| formula | space group | case | method | remark | result |
|---|---|---|---|---|---|
| solid Fe(C5H4SiMe3)2 (C5H4SiMe3 has SMILES C[Si](C)(C)c1cc[cH-]c1) | - | molecular crystal, space group P21/c, 2 formula units per primitive cell | r2SCAN-D4//rev-vdW-DF2 | the same calculation in rev-vdW-DF2 missed its lab check on differences between like compounds | sublimation energy excluding zero-point and thermal contributions 102.6 kJ/mol; sublimation enthalpy at 298 K, estimated as the static lattice energy magnitude minus 2RT 97.6 kJ/mol; D4 vdW part of the vibrationless sublimation energy 77.2 kJ/mol |
| gaseous AlMe2Br | - | name: bromodimethylaluminium | ωB97M-V without VV10//ωB97X-D3(BJ) | not checked against measurements | α_iso (static, electronic) 10.9 Å³ |
| MoO2(CH3C(O)CHC(CH2)O)(acac) adsorbed on Mo(111) | - | acac: acetylacetonate | optB88-vdW//rev-vdW-DF2 | the same calculation in rev-vdW-DF2 missed its lab check | formation energy relative to Mo(s), CH4(g), H2O(g) and H2(g) 2.23 eV |
| Σ5 (210)[001] symmetric tilt coincidence-site-lattice boundary in CsCl-type RuAl with S occupying the Al site | - | one solute atom per 1.19 nm² | RPBE | not checked against measurements | ΔW_sep per solute atom (Rice-Wang), as-cleaved solute site, negative for embrittlement -0.94 eV |
| gas-phase ion-pair dissociation e⁻ + WOCl3 → WCl3⁺ + O⁻ + e⁻ | - | - | ωB97M-V//ωB97X-D3(BJ) | not checked against measurements; a ground state's spin is unsure | thermochemical threshold at 0 K 13.70 eV |
| CH3-terminated amorphous SiO2 (4.1 Si-CH3 nm⁻²) | - | C atom (in C2H5; bonded to 3 H and C) of reacted AlEt3 (split into C4H10Al (on O) and C2H5 (on Si)), coverage 0.69 per nm² | r2SCAN ΔSCF on r2SCAN+rVV10 geometries | not checked against measurements; one small patch, and a learned potential made the glass; other products may be lower | C 1s binding energy shift relative to C bonded to 3 H and C in gas-phase AlEt3 -0.31 eV; initial-state part of the C 1s shift (relative to C bonded to 3 H and C in gaseous AlEt3) 0.43 eV; final-state (screening) part of the C 1s shift (relative to C bonded to 3 H and C in gaseous AlEt3) -0.74 eV |
| bare Cu(111) slab | - | reaction [C6H5N]H* + Hf(NO3)4 → [C6H5N]Hf(NO3)3* + HNO3 at a full inhibitor layer of aniline (bound by aniline → C6H6N* + ½ H2; 5.4 per nm²), 1.48 nm² cell, gas at 10 Pa | transition-state theory on r2SCAN+rVV10 | not checked against measurements; a lower path may exist; from a constrained structure, not a true saddle; the final products' energy is unknown; with estimated vibrations | log10(r_net / s⁻¹) per site at 150 °C, competing reactions neglected -87.1; log10(r_net / s⁻¹) per site at 250 °C, competing reactions neglected -70.7; log10(r_net / s⁻¹) per site at 350 °C, competing reactions neglected -59.4 |
| β-Si3N4 | P63/m | Al on Si's site next to C on N's site, charge +1, spin 1/2, on the N site with 3 Si at a mean 1.73 Å, about C1 symmetry, nucleus: C with 1 N at 1.54 Å, 2 Si at 1.93 Å and 1 Al at 2.26 Å, part of the defect and with the most spin | HSE06 | - | smallest-magnitude principal value of the ¹³C hyperfine tensor 7.35 MHz; intermediate-magnitude principal value of the ¹³C hyperfine tensor 9.70 MHz; A(¹³C) principal value (largest in magnitude) 188 MHz; core contribution to A_iso(¹³C) -68.6 MHz |